Calculated properties

* monoclinic LaAuSO$_2$ in P2$_1$: GGA-PBEsol mean clamped-ion dielectric constant 6.224, directionally averaged long-wavelength refractive index 2.495
* trigonal Mg$_2$CdZn$_3$Se$_6$ in P3m1: GGA-PBEsol (remark: doubtful) mean clamped-ion dielectric constant 6.411, directionally averaged long-wavelength refractive index 2.532
* orthorhombic Cs$_2$SICl$_3$Br$_2$ in Fmm2: r²SCAN mean clamped-ion dielectric constant 3.958, directionally averaged long-wavelength refractive index 1.989
* triclinic CdGaAlSTeSe$_2$ in P1: r2SCAN+D3(BJ) mean clamped-ion dielectric constant 6.149, directionally averaged long-wavelength refractive index 2.480
* triclinic La$_2$Y$_3$LiS$_8$ in P1: GGA-PBEsol mean clamped-ion dielectric constant 8.400, directionally averaged long-wavelength refractive index 2.898
* orthorhombic MgZn$_3$STe$_3$ in Pmm2: GGA-PBEsol (remark: doubtful) mean clamped-ion dielectric constant 7.669, directionally averaged long-wavelength refractive index 2.769
* monoclinic Ag$_2$InAlS$_2$Se$_2$ in C2: GGA-PBEsol (remark: doubtful) mean clamped-ion dielectric constant 7.929, directionally averaged long-wavelength refractive index 2.816
* cubic Ba$_2$AlNbO$_6$ in Fm$\bar{3}$m, under 6 GPa: LDA mean clamped-ion dielectric constant 4.994, directionally averaged long-wavelength refractive index 2.235, extraordinary minus ordinary refractive index 0.000